Si (silicon), Zn–B complex (Zn_Si–B_Si), charge 0, spin 1/2, about Cs symmetry, nucleus: Si with 3 Si at 2.33 to 2.36 Å and 1 Zn at 2.34 Å, 4.02 Å from the atom with the most spin by r2SCAN on HSE06 geometries (remark: the ground state is unsure; probably depends on the cell's size) → Voronoi atomic spin population ρ 0.003 electrons
sinoite (disilicon dinitride oxide), Sn substituting for Si, charge -1, spin 1/2, about C1 symmetry, nucleus: Si with 1 O at 1.62 Å and 3 N at 1.72 to 1.75 Å, 3.02 Å from the atom with the most spin by DD-PBE0 on HSE06 geometries (remark: this charge is never the stable one) → Voronoi atomic spin population ρ 0.004 electrons
4H-silicon carbide, O–F complex (O_i–F_C), 4H polytype, charge 0, spin 1/2, on the quasi-cubic site of C, about Cs symmetry, nucleus: F with 2 Si at 1.77 Å, part of the defect, 1.77 Å from the atom with the most spin by PBEsol on HSE06 geometries (remark: probably depends on the cell's size) → Voronoi atomic spin population ρ 0.019 electrons
alpha-quartz silica, B–B complex (B_Si–B_Si), charge -1, spin 1/2, about C1 symmetry, nucleus: Si with 4 O at 1.60 to 1.63 Å, 3.81 Å from the atom with the most spin by DFT-HSE06 → Voronoi atomic spin population ρ 0.001 electrons, site-projected net spin of p character (PAW sphere) 0.001 electrons, Nd↑ − Nd↓ in the atom's PAW sphere 0.001 electrons